First-principles data

compound	system	method	remark	result
a-SiO₂ with a surface OH coverage of 4.1 per nm²	reaction O-[C6H15Si]* + HfCl4 → O-HfCl3* + [C6H15Si]Cl at a full inhibitor layer of (tert-butyl)(dimethylamino)dimethylsilane (bound by SiMe2(tBu)(NMe2) + H* → SiC6H15* + C2H7N; 2.1 per nm²), 1.45 nm² cell	r²SCAN+rVV10	not checked against measurements; one patch of a glass that a learned potential made; the slab has a lower form	energy of the transition state with respect to the separated reactants 1.62 eV; activation barrier from the adsorbed state 2.39 eV; ΔE, separated reactants → adsorbed products -0.21 eV; reaction energy from the separated reactants to the separated products -0.09 eV
clean TiN (100) facet	reaction [CH3S]* + Mo(CO)6 → [CH3S]Mo(CO)5* + CO at a full inhibitor layer of methanethiol (bound by MeSH → CH3S* + ½ H2; 6.2 per nm²), 1.78 nm² cell	rev-vdW-DF2//r²SCAN+rVV10	not checked against measurements; from a constrained structure, not a true saddle	energy of the transition state with respect to the separated reactants 1.33 eV; activation barrier from the adsorbed state 1.66 eV
pristine Mo(110)	reaction [C4H9S]* + MoF6 → F* + [C4H9S]MoF5* at a full inhibitor layer of butanethiol (bound by BuSH → C4H9S* + ½ H2; 5.9 per nm²), 1.54 nm² cell	optB88-vdW//r²SCAN+rVV10	not checked against measurements; from a constrained structure, not a true saddle; the top may be a constrained point on the way into the layer	energy of the transition state with respect to the separated reactants 0.44 eV
pristine Cu(111)	reaction [C3H7O]* + Hf(NMe2)4 → NMe2* + [C3H7O]Hf(NMe2)3 (Hf(NMe2)4 = tetrakis(dimethylamido)hafnium) at a full inhibitor layer of isopropanol (bound by iPrOH → C3H7O* + ½ H2; 3.4 per nm²), 1.48 nm² cell	r²SCAN+rVV10	not checked against measurements; from a constrained structure, not a true saddle	energy of the transition state with respect to the separated reactants 0.14 eV; activation barrier from the adsorbed state 0.79 eV
a-InGaZnO₄ with a surface OH coverage of 6.9 per nm²	reaction O-H* + MoF6 → O-MoF5* + HF (with that O pulled off the surface in the product's settled form), 1.16 nm² cell	rev-vdW-DF2//r²SCAN+rVV10	r2SCAN+rVV10 missed its lab check on barriers; one patch of a glass that a learned potential made; other bonds change too; the slab has a lower form	energy of the transition state with respect to the separated reactants -0.77 eV
a-Al₂O₃ with a surface OH coverage of 7.2 per nm²	reaction [C6H5N]H* + InCp → [C6H5N]In* + CpH (InCp = (cyclopentadienyl)indium) at a full inhibitor layer of aniline (bound by aniline + OH* → C6H6N* + H2O; 4.5 per nm²), 1.11 nm² cell	r²SCAN+rVV10	not checked against measurements; from a constrained structure, not a true saddle; one patch of a glass that a learned potential made; the slab has a lower form	energy of the transition state with respect to the separated reactants 3.41 eV; activation barrier from the adsorbed state 3.76 eV
a-Si₃N₄ slab terminated by NH₂ (4.3 nm⁻²) and NH (4.3 nm⁻²)	reaction CCTBA → Co2(CO)5(C6H10)* + CO (CCTBA = dicobalt hexacarbonyl tert-butylacetylene), 1.16 nm² cell	HSE06-D3(BJ)//r²SCAN+rVV10	r2SCAN+rVV10 missed its lab check on barriers; its edge-sharing tetrahedra may be unusually reactive; its electronic state is in doubt; one patch of a glass that a learned potential made; the reference surface relaxed to a lower form; the slab has a lower form	energy of the transition state with respect to the separated reactants 0.28 eV
amorphous MoO₃ slab with a surface OH density of 4.1 per nm², modeling the native oxide on molybdenum	reaction O-H* + MoCl5 → O-MoCl4* + HCl at a full inhibitor layer of (dimethylamino)trimethylsilane (bound by SiMe3(NMe2) + H* → SiC3H9* + C2H7N; 2.7 per nm²), less one molecule per cell,, 1.46 nm² cell	r²SCAN+rVV10	not checked against measurements; from a constrained structure, not a true saddle; one patch of a glass that a learned potential made; the products lie above the transition state	energy of the transition state with respect to the separated reactants -0.54 eV; ΔE‡ shift of the TS level by the inhibitor (inhibited − uninhibited, best site on each) -0.24 eV
aminated monoclinic HfO2(001), with 3.8 bridging NH2 and 3.8 bridging OH per nm²	reaction O-H* + SiMe3(NMe2) → O-SiMe3* + HNMe2 (SiMe3(NMe2) = (dimethylamino)trimethylsilane), 1.06 nm² cell	rev-vdW-DF2//r²SCAN+rVV10	r2SCAN+rVV10 missed its lab check on barriers; an approximate top, which may be no true saddle; the slab has a lower form	energy of the transition state with respect to the separated reactants 1.26 eV
pristine Ru(0001)	reaction Hf(NMe2)4 → Hf(NMe2)3* + NMe2* (Hf(NMe2)4 = tetrakis(dimethylamido)hafnium) at a full inhibitor layer of diethyl disulfide (bound by Et2S2 → 2 C2H5S*; 2.5 per nm²), 1.57 nm² cell	optB88-vdW//r²SCAN+rVV10	not checked against measurements; the inhibitors move aside, over an unknown barrier	energy of the transition state with respect to the separated reactants 1.61 eV; activation barrier from the adsorbed state 2.50 eV; ΔE‡ shift of the TS level by the inhibitor (inhibited − uninhibited, best site on each) 4.18 eV; ΔE, separated reactants → adsorbed products 1.01 eV
pristine W(110)	reaction MoCp2H2 → MoH(C5H5)2* + H* (MoCp2H2 = bis(cyclopentadienyl)dihydridomolybdenum) at a full inhibitor layer of aniline (bound by aniline → C6H6N* + ½ H2; 2.7 per nm²), 1.48 nm² cell	optB88-vdW//r²SCAN+rVV10	not checked against measurements; a higher saddle may lie on the way; from a constrained structure, not a true saddle; other bonds change too; the inhibitors move aside, over an unknown barrier; the top may be a constrained point on the way into the layer	energy of the transition state with respect to the separated reactants 0.18 eV; ΔE‡ shift of the TS level by the inhibitor (inhibited − uninhibited, best site on each) 4.44 eV
(0001) surface of wurtzite CoO bearing 5.7 bridging OH groups per square nanometre, representing cobalt native oxide	reaction [C4H9O3P]H* + MoO2Cl2 → [C4H9O3P]MoOCl2(OH)* at a full inhibitor layer of butylphosphonic acid (bound by BuPO3H2 → PC4H10O3* + H*; 2.8 per nm²), 1.40 nm² cell	optB88-vdW//r²SCAN+rVV10	not checked against measurements; this method nearly closes the oxide's gap	energy of the transition state with respect to the separated reactants -1.10 eV; activation barrier from the adsorbed state 0.15 eV
clean distorted cubic-phase TaN(100)	reaction Mo(cht)(CO)3 → C10H7MoO3* + H* (by C-H scission, on the surface's metal atoms; Mo(cht)(CO)3 = tricarbonyl(cycloheptatriene)molybdenum), 1.54 nm² cell	rev-vdW-DF2//r²SCAN+rVV10	r2SCAN+rVV10 missed its lab check on barriers; a structure isn't fully relaxed; its electronic state is in doubt; the ideal slab's distortion is peculiar to this cell	energy of the transition state with respect to the separated reactants -2.27 eV
pristine Co(0001)	reaction Ru(tmm)(CO)3 → Ru(tmm)(CO)2* + CO* (Ru(tmm)(CO)3 = tricarbonyl(trimethylenemethane)ruthenium) at a full inhibitor layer of butanal (bound by butanal → C4H7O* + ½ H2; 6.1 per nm²), 1.47 nm² cell	r²SCAN+rVV10	not checked against measurements; from a constrained structure, not a true saddle; the inhibitors move aside, over an unknown barrier	energy of the transition state with respect to the separated reactants 6.13 eV; activation barrier from the adsorbed state 6.50 eV; ΔE‡ shift of the TS level by the inhibitor (inhibited − uninhibited, best site on each) 8.81 eV